Simulation summary

- short-circuited Cu(001)/PbTiO3(001)/Cu(001) capacitor with a tetragonal P4mm film, 16 cation planes thick, ending in TiO2 below and PbO above, fcc Cu strained to fit the film, abrupt single-domain model, polarized toward the top interface, reached by spontaneous reversal from the opposite polarity, at the interface that the polarization points away from: r²SCAN+rVV10 (remark: not checked against measurements; the electrode is strained by up to 8.7%; the film reconstructed here) interfacial O–Cu contact density (O in the film, Cu in the electrode) 13.3 per nm², length of the shortest contact between oxygen in the film and copper in the electrode 1.92 Å, mean separation of film O and electrode Cu atoms in contact across the interface 1.92 Å, interfacial Ti–Cu contact density (Ti in the film, Cu in the electrode) 26.6 per nm², length of the shortest contact between titanium in the film and copper in the electrode 2.97 Å, mean separation of film Ti and electrode Cu atoms in contact across the interface 2.97 Å